Simulation summary

Within PET-OMat-S (machine-learned potential), InLa3B [Pm-3m] is found to have a shear modulus (VRH average) of 17.48 GPa, a VRH-averaged elastic modulus E of 46.18 GPa, an elastic modulus C11 of 64.20 GPa, an elastic modulus C12 of 32.29 GPa, an elastic modulus C44 of 18.58 GPa and a ν (Hill average) of 0.321.
Within PBEsol, AlCoRuTa [P4mm] (at 4 GPa) is found to have a calculated band gap Eg of 0.00 eV.
Within HSE06, cubic perovskite lead zirconate is found to have a calculated Eg^dir of 3.469 eV.
Nb4Ta3ZrN8 [P3m1] (-1% biaxial strain in the (0001) plane) was studied in r2SCAN, where its cell length a equals 2.954 Å, its c lattice constant equals 22.51 Å, its mass density equals 10.91 g/cm³, its mean nearest-neighbor separation equals 2.198 Å, its shortest Nb–X distance (X in the first shell) equals 2.167 Å and its longest Nb bond length in the first coordination shell equals 2.222 Å.